gas-phase reaction [Sc(NH2)3]2 → 2 Sc(NH2)3 by a collision-limit estimate on ωB97M-V//PBE0-D3(BJ) (remark: not checked against measurements; unsure, as CCSD(T) disagrees) → log10 of an upper bound on the high-pressure rate constant in s⁻¹ (200 °C) -9.7, log10 of an upper bound on the high-pressure rate constant in s⁻¹ (300 °C) -4.8, log10 of an upper bound on the high-pressure rate constant in s⁻¹ (400 °C) -1.4
the gas-phase reaction Ti(OH)3 → Ti(OH)2 + OH by a collision-limit estimate on CCSD(T)//PBE0-D3(BJ) (remark: not checked against measurements) → log10 of an upper bound on the high-pressure rate constant in s⁻¹ (200 °C) -38.6, log10 of an upper bound on the high-pressure rate constant in s⁻¹ (300 °C) -29.0, log10 of an upper bound on the high-pressure rate constant in s⁻¹ (400 °C) -22.2
gas-phase reaction MoCp(allyl)(CO)2 → Mo(allyl)(CO)2 + Cp by a collision-limit estimate on ωB97M-V//PBE0-D3(BJ) (remark: not checked against measurements; a ground state's spin is unsure) → log10 of an upper bound on the high-pressure rate constant in s⁻¹ (200 °C) -31.2, log10 of an upper bound on the high-pressure rate constant in s⁻¹ (300 °C) -22.0, log10 of an upper bound on the high-pressure rate constant in s⁻¹ (400 °C) -15.6
the gas-phase reaction Rh(hfac)(C2H4)2 → Rh(hfac)(C2H4) + C2H4, hfac: hexafluoroacetylacetonato by a collision-limit estimate on CCSD(T)//PBE0-D3(BJ) (remark: not checked against measurements) → log10 of an upper bound on the high-pressure rate constant in s⁻¹ (200 °C) -1.5, log10 of an upper bound on the high-pressure rate constant in s⁻¹ (300 °C) 2.1, log10 of an upper bound on the high-pressure rate constant in s⁻¹ (400 °C) 4.6
gas-phase reaction [NbI5]2 → 2 NbI5 by a collision-limit estimate on PBE0-D3(BJ) (remark: not checked against measurements; at the collision or kT/h limit) → log10 of an upper bound on the high-pressure rate constant in s⁻¹ (300 °C) 13.1
gas-phase reaction SiH(NMe2)3 → SiH(NMe2)2 + NMe2 by a collision-limit estimate on CCSD(T)//PBE0-D3(BJ) (remark: not checked against measurements) → log10 of an upper bound on the high-pressure rate constant in s⁻¹ (200 °C) -24.3, log10 of an upper bound on the high-pressure rate constant in s⁻¹ (300 °C) -16.5, log10 of an upper bound on the high-pressure rate constant in s⁻¹ (400 °C) -11.0
gas-phase reaction GeMe3(SMe) → GeMe3 + SMe by a collision-limit estimate on CCSD(T)//PBE0-D3(BJ) (remark: not checked against measurements) → log10 of an upper bound on the high-pressure rate constant in s⁻¹ (200 °C) -18.0, log10 of an upper bound on the high-pressure rate constant in s⁻¹ (300 °C) -11.7, log10 of an upper bound on the high-pressure rate constant in s⁻¹ (400 °C) -7.2
the gas-phase reaction Cu(nacnac)(vtms) → Cu(nacnac) + SiMe3(vinyl), nacnac: N,N'-dimethyl-2,4-pentanediiminato, vtms: vinyltrimethylsilane by a collision-limit estimate on CCSD(T)//PBE0-D3(BJ) (remark: not checked against measurements) → log10 of an upper bound on the high-pressure rate constant in s⁻¹ (200 °C) 3.3, log10 of an upper bound on the high-pressure rate constant in s⁻¹ (300 °C) 6.3, log10 of an upper bound on the high-pressure rate constant in s⁻¹ (400 °C) 8.3